{"formula": "bare Cu(100) substrate", "case": "ordered monolayer of the sulfonic acid C12H26O3S (R-SO3H → RSO3* + ½ H2, R = dodecyl), 3.94 molecules per nm², 1 per cell", "xc": "optB88-vdW on rev-vdW-DF2 geometries", "remark": "this kind of calculation missed its lab check; such changes were mostly too negative; noisy by about 0.05 eV", "coating-induced work function change [eV]": -1.88}
{"formula": "uncoated TiN(100) substrate", "case": "ordered monolayer of the phosphonic acid C11H25O3P (R-PO(OH)2 → RPO3H* + ½ H2, R = undecyl), 4.48 molecules per nm², 2 per cell", "xc": "BEEF-vdW on rev-vdW-DF2 geometries", "remark": "this kind of calculation missed its lab check; such changes were mostly too negative", "coating-induced work function change [eV]": 0.52}
{"formula": "clean monoclinic HfO₂(1̄11)", "case": "ordered monolayer of the sulfonic acid C18H38O3S (R-SO3H → RSO3* + H*, R = octadecyl, H* on a surface anion), 2.29 molecules per nm², 1 per cell", "xc": "rev-vdW-DF2", "remark": "this kind of calculation missed its lab check; such changes were mostly too negative", "work function shift relative to the uncoated surface, from the vacuum potential step in the absence of band bending [eV]": -1.31}
{"formula": "clean (101) facet of anatase-phase TiO₂", "case": "ordered monolayer of the alcohol C12H26O (R-OH → RO* + H*, R = dodecyl, H* on a surface anion), 3.45 molecules per nm², 2 per cell", "xc": "rev-vdW-DF2", "remark": "this kind of calculation missed its lab check; such changes were mostly too negative; protons moved, so the layer isn't quite the equation's product", "work function shift relative to the uncoated surface, from the vacuum potential step in the absence of band bending [eV]": -1.78}
{"formula": "bare Mo(110) substrate", "case": "ordered monolayer of the sulfonic acid C18H38O3S (R-SO3H → RSO3* + ½ H2, R = octadecyl), 3.58 molecules per nm², 1 per cell", "xc": "BEEF-vdW on rev-vdW-DF2 geometries", "remark": "this kind of calculation missed its lab check; such changes were mostly too negative", "coating-induced work function change [eV]": -2.54}
{"formula": "bare α-Al2O3(0001)", "case": "ordered monolayer of the amine C10H6F17N (R-NH2 → RNH2*, R = 1H,1H,2H,2H-perfluorodecyl), 2.04 molecules per nm², 2 per cell", "xc": "r2SCAN+rVV10 on rev-vdW-DF2 geometries", "remark": "this kind of calculation missed its lab check; such changes were mostly too negative", "work function shift relative to the uncoated surface, from the vacuum potential step in the absence of band bending [eV]": -0.83}
{"formula": "uncoated Cu₂O(111) substrate", "case": "ordered monolayer of the carboxylic acid C7H5F9O2 (R-COOH → RCOO* + H*, R = 1H,1H,2H,2H-perfluorohexyl, H* on a surface anion), 1.61 molecules per nm², 1 per cell", "xc": "rev-vdW-DF2", "remark": "this kind of calculation missed its lab check; such changes were mostly too negative; a non-stoichiometric surface may be more stable; includes a rearrangement of the surface", "work function shift relative to the uncoated surface, from the vacuum potential step in the absence of band bending [eV]": -0.57}
{"formula": "bare W(110) substrate", "case": "ordered monolayer of the thiol C7H8S (R-SH → RS* + ½ H2, R = benzyl), 4.04 molecules per nm², 2 per cell", "xc": "BEEF-vdW on rev-vdW-DF2 geometries", "remark": "this kind of calculation missed its lab check; such changes were mostly too negative", "coating-induced work function change [eV]": -1.47}